Compound	Space group	System	Method	Result	measured
lithium hexachloroindate	#69	-	DFT-r2SCAN	volume 21.2 Å³/atom	-
tetragonal Ruddlesden-Popper Sr3Hf2O7	#139	-	r2SCANh	magnetic moment 0.00 μB/atom	-
cesium bisulfide	#129	-	DFT-r2SCAN	volume 26.8 Å³/atom	-
Na2SrTiSe4	Fddd	-	DFT-PBE	calculated band gap 1.61 eV	-
beryllium monoxide	#225	-	DFT-r2SCAN	electronic permittivity by r2SCAN 3.46	BeO (P63mc): electronic permittivity 3 (optical dielectric constant)
Cd3FeSe4	#115	-	DFT-r2SCAN	density 5.40 g/cm³; energy above competing phases 45 meV/atom; cohesive energy 2.88 eV/atom	-
YZnB4	#65	-	DFT-PBE	formation energy -0.34 eV/atom	-
CsKNaSb	R3m	-	BEEF-vdW	density 3.04 g/cm³	-
Na2CdSn	P63/mmc	-	DFT-PBE	density 4.07 g/cm³; energy above competing phases -44 meV/atom; cohesive energy 1.74 eV/atom; states at Fermi level 0.079 per eV per atom	-
Hf2Ni2Be15	R-3m	-	DFT-r2SCAN	formation energy -0.30 eV/atom	-
VBrF2	#141	-	r2SCAN+U+rVV10	largest atomic moment 1.52 μB; magnetisation 0.29 T; lead of parallel spins over the best other order 6.2 meV per magnetic atom	-
Lu2SbS3I3	#11	-	DFT-HSE06	calculated band gap 2.40 eV	-
BeSiO3	Aem2	-	DFT-r2SCAN	volume 10.5 Å³/atom	-
NaMn3AsTe2	#11	-	DFT-r2SCAN	density 4.46 g/cm³; cohesive energy 3.25 eV/atom	-
K2BaI4	#9	-	r2SCAN+rVV10	volume 41.1 Å³/atom	-
Cs4Pd2Sn9	#107	-	DFT-PBE	density 4.75 g/cm³; energy above competing phases 28 meV/atom; cohesive energy 2.90 eV/atom	-
LaMnCuGe2	#119	-	DFT-PBE	largest atomic moment 3.22 μB; magnetisation 0.44 T; size of the spin polarisation at Fermi level 36 %; lead of parallel spins over the best other order 69 meV per magnetic atom	-
Rb2OSeCl4	Cmcm	-	G0W0 with the Bethe-Salpeter equation (from r2SCAN)	energy of the lowest direct exciton by G0W0 and the Bethe-Salpeter equation 4.01 eV; calculated binding energy of the exciton that the optical gap counts 1.52 eV	-
LuPdN	#123	-	DFT-PBE	density 10.78 g/cm³; energy above competing phases 229 meV/atom; cohesive energy 5.33 eV/atom; states at Fermi level 0.39 per eV per atom	-
RbB2F7	#5	-	r2SCAN0	formation energy -3.23 eV/atom	-
BaGa2SnSe6	#15	-	r2SCAN+rVV10	volume 27.3 Å³/atom	-
Ca2CrSbO6	#163	-	r2SCAN+U	volume 12.8 Å³/atom	-
SrBe2TeO6	#148	-	DFT-r2SCAN	formation energy -2.32 eV/atom	-
CsCl-type GdAg	#221	-	DFT-PBE	bulk modulus 60 GPa	-
GaSiSe	#166	-	DFT-HSE06	calculated band gap 1.93 eV	-
Ir2Cu5Al8	#123	-	DFT-r2SCAN	density 7.42 g/cm³; energy above competing phases 85 meV/atom; cohesive energy 4.58 eV/atom; states at Fermi level 0.27 per eV per atom	-
GaHfS3	#164	-	r2SCAN+rVV10	formation energy -1.39 eV/atom	-
NaPd4P2	#65	-	r2SCAN+rVV10	volume 15.5 Å³/atom	-
Sr2ZnSb2	#59	-	DFT-r2SCAN	volume 32.2 Å³/atom	-
Li2CdGe	#216	-	DFT-r2SCAN	volume 16.7 Å³/atom	-
NaLiMnO3	C2/m	-	DFT-r2SCAN	volume 9.3 Å³/atom	-
dolomite CaMg(CO3)2	R-3	start: r²SCAN	G₀W₀@r2SCAN	least direct gap by G0W0 from r2SCAN 9.65 eV; excess of the least direct gap over the band gap by G0W0 from r2SCAN 0.57 eV	-